DFT results

With r2SCAN+rVV10, we obtain for an I atom (bonded to Sn; one of 4 alike) of gaseous tin tetraiodide (SnI4) (isolated molecule) a bond length I-Sn of 2.68 Å.